Computed values

In experiments on Tl (P63/mmc), the bulk modulus is 35.9 GPa (298 K, isothermal). With PBEsol, we obtain for beta-Tl a bulk elastic modulus of 35 GPa. Calculations on AuIn$_2$Sn$_2$ (Fmm2, #42) with PBEsol yield a bulk elastic modulus of 56 GPa. Experiment gives CdTe (F-43m) a bulk modulus of 44.5 GPa (zincblende). With PET-OMat-S (machine-learned potential), we obtain for CdTe a bulk elastic modulus of 34 GPa. Calculations on Sn$_2$PbO$_4$ (P4$_2$/mbc, #135) with r2SCAN yield a bulk elastic modulus of 52 GPa. With SevenNet-l3i5 (machine-learned potential), we obtain for W$_2$MoN$_3$ (P$\bar{6}$m2, #187) a bulk elastic modulus of 377 GPa. With r2SCAN, we obtain for SrCaTi$_2$O$_6$ (Fm$\bar{3}$m, #225) a bulk elastic modulus of 192 GPa. With PBE, we obtain for Ca$_2$TeSe (P4/mmm, #123) a bulk elastic modulus of 42 GPa. With PBEsol+D3(BJ), we obtain for Na$_4$BrCl$_3$ (Pm$\bar{3}$m, #221) a bulk elastic modulus of 28 GPa.